{"compound": "amorphous InGaZnO4 (cooled at 3 K/ps)", "system": "In atom (neighbours O at 2.06, 2.08, 2.12, 2.16 and 2.24 Å; nearest metal Ga at 3.13 Å; 4.81 Å from the defect) at an O vacancy holding one H (charge 0; as H on metal; the missing O was bonded to 1 In, 1 Ga and 2 Zn; nearest metals Ga at 2.0 Å, In at 2.1 Å, Zn at 2.1 Å, Ga at 2.9 Å and Zn at 3.3 Å)", "method": "r²SCAN", "remark": "not checked against measurements; a learned potential made the glass; this method's Ga and In couplings were 30 to 70% too small in two measured radicals; the isotropic part lacks core polarization; this form is never the stable one in HSE06", "isotropic hyperfine interaction with the indium-115 nucleus [MHz]": 36.2, "¹¹⁵In hyperfine coupling tensor principal component (smallest in magnitude) [MHz]": 34.4, "intermediate-magnitude principal value of the ¹¹⁵In hyperfine tensor [MHz]": 34.6, "A_max(¹¹⁵In) (hyperfine principal value of largest magnitude) [MHz]": 39.5}